## Hg2IrF8 [C2/m], 193Ir Mössbauer spectrum
r²SCAN results
nuclear quadrupole splitting of Ir: -6.67 mm/s
principal component of the electric field gradient at the iridium site: -41.6 ×10²¹ V/m²
asymmetry parameter of the electric field gradient at Ir: 0.49

## La8CoNiPt2 [P2/m, no. 10]
r²SCAN results
principal component of the electric field gradient at the platinum site: -33.4 ×10²¹ V/m²
asymmetry parameter of the electric field gradient at Pt: 0.70

## Nb6MnAl2 [P-62m, no. 189]
r2SCAN+SOC results
magnetocrystalline anisotropy energy per unit volume: -0.23 MJ/m³
MCA energy: -0.22 meV per magnetic atom

## CsCuNiCl6 [C2, no. 5]
r2SCAN+U+rVV10 shifted to the HSE06 gap results
coefficient of direct absorption for 589 nm light: 10 per μm

## TiPtSi [F-43m, no. 216], conduction-band electrons
HSE06+SOC results
Seebeck coefficient S at room temperature and doping concentration 1e+18 cm⁻³: -525 μV K⁻¹
Seebeck coefficient S at room temperature and doping concentration 1e+19 cm⁻³: -329 μV K⁻¹
Seebeck coefficient S at room temperature and doping concentration 1e+20 cm⁻³: -149 μV K⁻¹
Seebeck coefficient S at room temperature and doping concentration 1e+21 cm⁻³: -64 μV K⁻¹

## strontium lutetium oxide (SrLu2O4) [Pnma, no. 62], interstitial Lu, optimal growth conditions for forming the defect
r2SCAN with HSE06 band edges results
formation energy with the Fermi level at midgap: 2.30 eV

## Lu2(CN2)3 [R-3c], at 300 K
r²SCAN results
lattice thermal conductivity: 5.9 W/(m·K)
isotopically pure κ_ph: 5.9 W/(m·K)
lattice thermal conductivity including grain-boundary scattering (100 nm grains): 3.7 W/(m·K)
thermal diffusivity of the lattice: 3.3 mm²/s
anharmonic phonon line width in % of frequency (heat-capacity-weighted average): 1.7

## FeRhPt3 [Cmcm, no. 63]
r2SCAN+SOC results
Fe orbital moment for magnetization along the b axis: 0.072 Bohr magnetons
Rh orbital moment for magnetization along the b axis: 0.058 Bohr magnetons
μ_orb of Fe (spins ∥ a): 0.074 Bohr magnetons
μ_orb of Rh (spins ∥ a): 0.030 Bohr magnetons

## Sr2BiV3O11 [P-1, no. 2], Mn atom occupying a vanadium lattice site, site multiplicity 2, Wyckoff letter i, coordinates 0.14, 0.11, 0.84
r2SCAN with HSE06 band edges results
full width at half maximum of the emission band at room temperature for electron capture at charge +1: 0.60 eV

## NbNi2Pt2 [C2/c, no. 15]
r²SCAN results
principal component of the electric field gradient at the platinum site: -8.24 ×10²¹ V/m²
asymmetry parameter of the electric field gradient at Pt: 0.03

## ZrAg2Au [I-4m2, no. 119]
r²SCAN results
principal component of the electric field gradient at the gold site: -10.2 ×10²¹ V/m²
asymmetry parameter of the electric field gradient at Au: 0.00

## scheelite-type yttrium vanadate, Y antisite on the vanadium site, optimal growth conditions for forming the defect
r2SCAN with HSE06 band edges results
defect formation energy ΔH_D,q (q = +2, E_F = E_V): 1.81 eV
defect formation energy ΔH_D,q (q = +1, E_F = E_V): 3.19 eV
defect formation energy ΔH_D,q (q = 0, E_F = E_V): 4.49 eV
defect formation energy ΔH_D,q (q = -1, E_F = E_V): 5.68 eV
defect formation energy ΔH_D,q (q = -2, E_F = E_V): 7.38 eV

## Mg3MnO4 [Cmmm]
r²SCAN results
Néel point: 55 K
mean-field critical temperature: 132 K
Weiss temperature: -140 K
magnon bandwidth: 14 meV
maximum magnon velocity v_max: 6.5 km/s
magnon velocity (minimum): 1.8 km/s

## Cs3Rh2O4 [Cmcm, no. 63]
r2SCAN+SOC results
Rh orbital moment for magnetization along the b axis: 0.029 Bohr magnetons
μ_orb of Rh (spins ∥ a): 0.100 Bohr magnetons

## PdSb2/BAs(001) interface
r²SCAN results
interfacial energy: 0.58 J/m²

## cubic YIr2(111) on hexagonal PdTe(0001)
r2SCAN+rVV10 results
remark: the work of separation and contact potential missed their lab checks
interfacial contact potential: -0.87 eV

## SrFeZnGa2 [P4/mmm]
r2SCAN+SOC results
magnetocrystalline anisotropy energy per unit volume: 0.031 MJ/m³
MCA energy: 0.020 meV per magnetic atom

## AgAuZn5 [Imma, no. 74]
r²SCAN results
asymmetry parameter of the electric field gradient at Ag: 0.46
principal component of the electric field gradient at the gold site: 5.96 ×10²¹ V/m²
asymmetry parameter of the electric field gradient at Au: 0.64
magnitude of the Au quadrupole coupling constant: 78.9 MHz
position of the highest-frequency peak in the gold NQR spectrum: 42.0 MHz

## melt-quenched amorphous Ta–O (28.6 at.% Ta and 71.4 at.% O), Ag interstitial
HSE06 results
remark: this method failed its lab check; a learned potential made the glass
standard deviation of the (+2/+1) charge transition level above the VBM across sites: 0.11 eV

## Y(CH3ON)2(HCO2)3 [C2]
r²SCAN results
root-mean-square displacement of N along one axis at 0 K: 0.083 Å
root-mean-square displacement of H along one axis at 0 K: 0.159 Å
root-mean-square displacement of Y along one axis at 0 K: 0.039 Å
root-mean-square displacement of C along one axis at 0 K: 0.071 Å
root-mean-square displacement of O along one axis at 0 K: 0.073 Å

## Sc3Au4Si4 [Immm, no. 71]
r²SCAN results
principal component of the electric field gradient at the gold site: -9.88 ×10²¹ V/m²
asymmetry parameter of the electric field gradient at Au: 0.31
magnitude of the Au quadrupole coupling constant: 131 MHz
position of the highest-frequency peak in the gold NQR spectrum: 66.4 MHz

## MnRh2Pt [P4/mmm, no. 123]
r2SCAN+SOC results
μ_orb of Mn (spins ∥ a): 0.027 Bohr magnetons
μ_orb of Rh (spins ∥ a): -0.013 Bohr magnetons
Mn orbital magnetic moment (spin quantization axis along c): 0.028 Bohr magnetons
Rh orbital magnetic moment (spin quantization axis along c): -0.011 Bohr magnetons

## CdZnTe2 [Cm, no. 8]
r2SCAN+rVV10 and r2SCAN results
polaron-renormalized hole effective mass: 0.53 m0

## ZnZrNb2O8 [P2, no. 3], vanadium atom occupying a Zr lattice site, optimal growth conditions for forming the defect
r2SCAN with HSE06 band edges results
formation energy with the Fermi level at midgap: 0.36 eV

## Fm-3m Au(100) on P21/m Bi2In4S9(100)
r2SCAN+rVV10 with HSE06 band edges results
remark: this method failed a lab check: a barrier's change between two metals on one substrate
Φ_Bn: 0.35 eV

## NaOsH2Cl8 [C2/m]
r2SCAN+rVV10 results
magnitude of the Os quadrupole coupling constant: 152 MHz
position of the highest-frequency peak in the osmium NQR spectrum: 79.1 MHz

## FePt12Cu3 [P4/mmm, no. 123]
r2SCAN+SOC results
Fe orbital magnetic moment (spin quantization axis along c): 0.060 Bohr magnetons
μ_orb of Fe (spins ∥ a): 0.054 Bohr magnetons

## TlCr5S8 [C2/m, no. 12]
r²SCAN results
Néel point: 100 K
Weiss temperature: -23 K
measured: Néel temperature = 82 K (powder, magnetic susceptibility), Curie-Weiss temperature = -208 K (powder, magnetic susceptibility)

## PdIrTe3 [Cmc21, no. 36], 193Ir Mössbauer spectrum
r²SCAN results
nuclear quadrupole splitting of Ir: -0.97 mm/s
principal component of the electric field gradient at the iridium site: -5.66 ×10²¹ V/m²
asymmetry parameter of the electric field gradient at Ir: 0.84

## Sr4Hf3SnO12 [P-1, no. 2], Sb atom occupying a Sn lattice site, optimal growth conditions for forming the defect
r2SCAN with HSE06 band edges results
formation energy with the Fermi level at midgap: -0.20 eV

## V12FeGa3 [Pmmm, no. 47]
r2SCAN+SOC results
Fe orbital magnetic moment (spin quantization axis along c): 0.035 Bohr magnetons
μ_orb of Fe (spins ∥ a): 0.033 Bohr magnetons

## manganese selenophosphate (MnPSe3) [R-3, no. 148]
r2SCAN+SOC results
Mn orbital magnetic moment (spin quantization axis along c): 0.010 Bohr magnetons
μ_orb of Mn (spins ∥ a): 0.015 Bohr magnetons